Computed values

With r²SCAN, we obtain for YRh$_3$B$_2$ in P6/mmm, #191 a volume of 13.1 Å³ per atom. With an optimally tuned hybrid (PBE-based, with a spin-orbit correction), we obtain for Mg$_2$HgCdSe$_4$ in I-42m, #121 a theoretical excess of the least direct gap over the band gap, by the optimally tuned hybrid of 0.00 eV. With r²SCAN, we obtain for IrO2 in P42/mnm a density of 11.69 g/cm³, an energy above competing phases of -247 meV/atom, a cohesive energy of 5.19 eV/atom and a states at Fermi level of 0.47 per eV per atom. Experiment gives it a density of 11.655 g/cm³ and a cohesive energy of 4.6736 eV per atom (tetragonal, 0 K). With PBEsol, we obtain for τ-boride Hf$_2$Ni$_{21}$B$_6$ a net moment of 0.00 μB per atom. Calculations on Dy$_2$Mn$_{12}$P$_7$ (10-10) in P-6, #174 with r²SCAN (remark: on the Mn2P side of (10−10), next to Mn) yield a barrier to splitting adsorbed NH3 in r2SCAN of 0.70 eV, an energy of NH3's fragments side by side in r2SCAN of -2.23 eV and a transition-state energy for splitting NH3 in r2SCAN of -0.347 eV. With G₀W₀@r2SCAN, we obtain for Cs$_2$HfF$_6$ in P-3m1, #164 a theoretical excess of the least direct gap over the band gap by G0W0, before the exciton of 0.00 eV. Calculations on BiMg$_4$Ga$_7$Sn$_4$N$_{16}$ (102) in I-4, #82 with r²SCAN yield a surface energy of 1.86 J/m². With r²SCAN, we obtain for In(TeO$_3$)F (010) in P2$_1$/m, #11 a surface energy of 0.43 J/m². With r²SCAN, we obtain for Ti$_3$CdC$_2$ in P6$_3$/mmc, #194 a bulk modulus of 148 GPa. With r²SCAN, we obtain for Mg2Pd4CdTl in Pbam an energy of formation of -0.47 eV per atom. With a fit to the RPA's screening (on r2SCAN's bands), we obtain for Rb2AgNbSe4 in Fddd, No. 70 an inverse range of the screening of 1.17 Å⁻¹. With r²SCAN, we obtain for the (10-10) surface of Sc2MgN in P63/mmc a work function of 3.31 eV. With r2SCAN+rVV10, we obtain for Hf$_2$Zr$_3$N$_4$ in P-3m1, #164 an energy of formation of -1.81 eV per atom. Calculations on Sr16Y8Ta7NbO48 in I4/m with r²SCAN yield a volume of 14.1 Å³ per atom. Calculations on a Cu interstitial (Cu$_\text{i}$) in B4 ZnO with the study of a defect (r2SCAN, against HSE06's band edges) yield a defect's formation energy in mid-gap, under the growth that favours it of 1.99 eV and an interstitial's formation energy in mid-gap, from its element of 1.99 eV. Calculations on the (110) surface of ScInS3 in I41/amd with r²SCAN (remark: on (110), next to S and Sc) yield a barrier to splitting gaseous H2 in r2SCAN of 1.37 eV, a barrier to splitting adsorbed H2 in r2SCAN of 1.56 eV, a transition-state energy for splitting H2 in r2SCAN of 1.37 eV and an energy of H2's fragments side by side in r2SCAN of 1.25 eV.